Simulation summary

compound; symmetry; functional; remark; ΔH_mix from the Imma end members Sb and As [meV per atom]
SbAs₃; No. 43; r2SCAN+D3(BJ); doubtful: the cell and its end members may not have kept one structure; 7.416